DFT results

PdCo7Ge4 in P-3m1, #164 | DFT-r2SCAN | density of states within about 0.4 eV of the Fermi level 0.937 states/eV per atom
TiW3Co8 in P-4m2 | DFT-HSE06 | density of states within about 0.4 eV of the Fermi level 0.494 states/eV per atom | spin polarisation near the Fermi level -9.50 % | largest spin moment on one atom 2.253 μB
Sr2GaTe4 in P2_1/m, #11 | GAM | density of states within about 0.4 eV of the Fermi level 0.090 states/eV per atom
InCrO2 in C2/m, #12, under biaxial strain of +0.75% in the (010) plane | DFT-r2SCAN | density of states within about 0.4 eV of the Fermi level 0.053 states/eV per atom | largest spin moment on one atom 2.831 μB | energy relative to the unstrained cell 1.458 meV/atom | mean in-plane stress, positive in tension 2.675 GPa
MoSi7C8 in P3m1, #156 | M11-L | density of states within about 0.4 eV of the Fermi level 0.120 states/eV per atom
Sc2Al3SiGe in P-1, #2, under biaxial strain of +3% in the (001) plane | DFT-PBEsol | density of states within about 0.4 eV of the Fermi level 0.320 states/eV per atom | energy relative to the unstrained cell 18.62 meV/atom | mean in-plane stress, positive in tension 5.374 GPa
Sc2Pt8As in P4/mmm | TPSS | density of states within about 0.4 eV of the Fermi level 0.402 states/eV per atom
TiW2TaCo8 in P3m1, #156 | DFT-r2SCAN | density of states within about 0.4 eV of the Fermi level 1.099 states/eV per atom | spin polarisation near the Fermi level -30.50 % | largest spin moment on one atom 1.736 μB
UCo3 in R-3m, #166, under biaxial strain of +1.5% in the (0001) plane | DFT-PBEsol | density of states within about 0.4 eV of the Fermi level 1.663 states/eV per atom | energy relative to the unstrained cell 7.634 meV/atom | mean in-plane stress, positive in tension 6.312 GPa
Sc6NiPt3Cu6 in P-6, #174 | DFT-r2SCAN | density of states within about 0.4 eV of the Fermi level 0.650 states/eV per atom
TiMo2SnS8 in P2/m, #10, external pressure of 4 GPa | rev-vdW-DF2 | density of states within about 0.4 eV of the Fermi level 0.360 states/eV per atom
Ti10ON in P-1, #2, under uniaxial strain of +2% in the [001] direction, other dimensions fixed | DFT-PBEsol | density of states within about 0.4 eV of the Fermi level 0.905 states/eV per atom | energy relative to the unstrained cell 4.583 meV/atom | uniaxial stress, positive in tension 4.857 GPa
LaY5Sb6 in C2/m | AM05 | density of states within about 0.4 eV of the Fermi level 0.173 states/eV per atom
In3S4 in Fd-3m, #227 | revTPSS | density of states within about 0.4 eV of the Fermi level 0.329 states/eV per atom
Au3AgIn3Sb2 in F222 | r2SCAN-L | density of states within about 0.4 eV of the Fermi level 0.331 states/eV per atom
ScAu4As2 in P4_2/mnm, #136, constrained to the ScCu4As2 lattice | DFT-PBEsol | density of states within about 0.4 eV of the Fermi level 0.292 states/eV per atom
C20H20AsF6O4S12 in P-1, #2, external pressure of 1 GPa | OFR2 | density of states within about 0.4 eV of the Fermi level 0.070 states/eV per atom
NbPdSi in Pnma, #62, (010) biaxial strain, ε∥ = +2.4%, ε⊥ = 0 | HSEsol+SOC | density of states within about 0.4 eV of the Fermi level 0.444 states/eV per atom
Mn2PdAu3 in Cmmm, #65 | DFT-r2SCAN | density of states within about 0.4 eV of the Fermi level 0.385 states/eV per atom | largest spin moment on one atom 4.169 μB
KAgBa2Sb2 in P-6m2, #187 | DFT-PBEsol | density of states within about 0.4 eV of the Fermi level 0.267 states/eV per atom
MnCoP2 in P4/mmm, #123, external pressure of 6 GPa | HISS | density of states within about 0.4 eV of the Fermi level 0.352 states/eV per atom
Ti15Al6Bi2As in Fmmm, #69 | DFT-HSE06 | density of states within about 0.4 eV of the Fermi level 0.523 states/eV per atom
NbVReMoB4 in Amm2, #38, under biaxial strain of -0.5% in the (100) plane | DFT-PBEsol | density of states within about 0.4 eV of the Fermi level 0.425 states/eV per atom | energy relative to the unstrained cell 1.004 meV/atom | mean in-plane stress, positive in tension -3.164 GPa
Ba3SrFe2Se9 in P3m1, #156 | WC (remark: not the ground state) | density of states within about 0.4 eV of the Fermi level 0.675 states/eV per atom | largest spin moment on one atom 2.926 μB
SnGe4Pb7 in P3m1, #156 | rSCAN | density of states within about 0.4 eV of the Fermi level 0.521 states/eV per atom
Ti5Co2 in C2/c, #15 | MS1 (remark: doubtful: the average over energy may be far from the value at the Fermi level itself, and can even change the other way) | density of states within about 0.4 eV of the Fermi level 0.899 states/eV per atom
Rh7Co in I4/mmm, #139 | r2SCAN-L | density of states within about 0.4 eV of the Fermi level 1.319 states/eV per atom | largest spin moment on one atom 1.888 μB
Hf3ZrIn2C2 in P3m1 | DFT-r2SCAN | density of states within about 0.4 eV of the Fermi level 0.274 states/eV per atom
NbO2 in Pbca | DFT-PBEsol | density of states within about 0.4 eV of the Fermi level 0.521 states/eV per atom | energy relative to the I41/a structure 44.93 meV/atom
Au7Cu2In2 in Immm, #71 | vdW-DF2 | density of states within about 0.4 eV of the Fermi level 0.306 states/eV per atom
Cr3S4 in R-3, #148, external pressure of 4 GPa | DFT-PBEsol | density of states within about 0.4 eV of the Fermi level 0.600 states/eV per atom
Sn6Cd2TeSe7 in I4/mmm, #139 | TASK | density of states within about 0.4 eV of the Fermi level 0.098 states/eV per atom